Simulation summary

We ran r2SCAN+rVV10 on the band of the antisymmetric N-H stretch of NH2 bonded to Si (the lower in wavenumber of 2 such; one mode per cell) at the reacting site after the step N-H* + SiMe3(NMe2) → N-SiMe3* + HNMe2 on amorphous Si3N4 with 4.3 NH2/nm² and 4.3 NH/nm² (simulation cell of 1.2 nm²) (remark: not checked against measurements; one small patch, and a learned potential made the glass; the product may have lower forms) and found that its infrared band strength per cell for out-of-plane polarisation is 0.1 km/mol. We ran PBEsol on the band of the Si-H stretch of SiH3 bonded to O (the highest in wavenumber of 3 such; one mode per cell) at the reacting site before the step O-H* + O-SiH3* → (O)2SiH2* + H2 (earlier: SiH3(NiPr2) binds at O-H and loses NiPr2 as HNiPr2) on InGaZnO4 (amorphous, surface OH: 6.9 nm⁻²) (simulation cell of 1.2 nm²) (remark: not checked against measurements; one small patch, and a learned potential made the glass) and found that its infrared band strength per cell for out-of-plane polarisation is 43 km/mol. When the band of the umbrella of CH3 bonded to Si (3 modes per cell) at the reacting site after the step SiMe3Cl → SiMe3* + Cl* on Al2O3(0001) (α phase, bare surface) (simulation cell of 1.4 nm²) is calculated with rev-vdW-DF2 (remark: not checked against measurements; other bonds also changed, which the equation doesn't show; the product may have lower forms), the infrared band strength per cell for out-of-plane polarisation is 18 km/mol. When the band of the twist of SiH2 bonded to Cl and Si (one mode per cell) at the reacting site after the step SiH2Cl2(g) → SiH2Cl* + Cl* (at two neighbouring top atoms (bare Si and bare Si)) on Si(111) covered with hydrogen except at the reacting site (simulation cell of 1.2 nm²) is calculated with rev-vdW-DF2 (remark: not checked against measurements; the product may have lower forms), the infrared band strength per cell for out-of-plane polarisation is 0.4 km/mol. We ran PBEsol on the band of the Mo-C stretch of CH2 bonded to C and Mo (one mode per cell) at the reacting site after the step O-MoCl4* + AlEt3 → O-MoEtCl3* + AlEt2Cl (earlier: MoCl5 binds at O-H and loses Cl as HCl) on (101) surface of α-cristobalite SiO2 with 4.9 Q³ silanols/nm² (simulation cell of 1.6 nm²) (remark: not checked against measurements; another conformer than in r2SCAN+rVV10; the product may have lower forms) and found that its infrared band strength per cell for out-of-plane polarisation is 5.5 km/mol. We ran PBEsol on the band of the Ge-H stretch of GeH bonded to three Ge (one mode per cell) beside the reacting site before the step SiH3CH3(g) → SiH2CH3* + H* (at two bonded surface atoms (bare Ge and bare Ge)) on Ge(110) covered with hydrogen except at the reacting site (simulation cell of 1.4 nm²) (remark: not checked against measurements) and found that its infrared band strength per cell for out-of-plane polarisation is 14 km/mol. When the band of the antisymmetric C-H stretch of CH3 bonded to Si (6 modes per cell) at the reacting site after the step SiMe3(NMe2) → SiMe3* + NMe2* on Ru(0001) with a (2×2) O adlayer at quarter-monolayer coverage in hcp hollows (simulation cell of 1.0 nm²) is calculated with PBEsol (remark: not checked against measurements; the product may have lower forms), the infrared band strength per cell for out-of-plane polarisation is 8.9 km/mol. We ran rev-vdW-DF2 on the band of the O-H stretch of hydrogen-bonded OH bonded to Al and Hf (one mode per cell) at the reacting site after the step O-H* + HfCl4 → O-HfCl3* + HCl on saturated AlN(10-10) with one Al–OH bond per topmost Al and one N–H bond per topmost N (simulation cell of 0.9 nm²) (remark: not checked against measurements; the product may have lower forms) and found that its infrared band strength per cell for out-of-plane polarisation is 0.5 km/mol. When the band of the antisymmetric deformation of CH3 bonded to two Rh (the higher in wavenumber of 2 such; one mode per cell) at the reacting site after the step OMe* → O* + CH3* (earlier: OMe is adsorbed alone) on clean Rh(111) (simulation cell of 1.0 nm²) is calculated with PBEsol (remark: not checked against measurements; the product may have lower forms), the infrared band strength per cell for out-of-plane polarisation is 0.5 km/mol. We ran rev-vdW-DF2 on the band of the antisymmetric Pt-C stretch of CH bonded to two C and Pt (mixed with the skeletal bend at CH bonded to two C and Pt; one mode per cell) at the reacting site after the step Pt(MeCp)Me3 → C9H15Pt* + H* (Pt(MeCp)Me3 dissociates at a C-H bond of the ring's methyl) on Ir(111) with a (2×2) O adlayer at quarter-monolayer coverage in fcc hollows (simulation cell of 1.0 nm²) (remark: not checked against measurements; the product may have lower forms) and found that its infrared band strength per cell for out-of-plane polarisation is 0.2 km/mol. We ran r2SCAN+rVV10 on the band of the antisymmetric Mo-O stretch of O bonded to Hf and Mo (2 modes per cell) at the reacting site before the step O-MoO2Cl* + H2O → O-MoO2(OH)* + HCl (earlier: MoO2Cl2 binds at O-H and loses Cl as HCl) on HfO2(-111) (monoclinic, hydroxylated, terminal OH 2.3/nm², bridging OH 2.3/nm²) (simulation cell of 1.3 nm²) (remark: not checked against measurements) and found that its infrared band strength per cell for out-of-plane polarisation is 22 km/mol.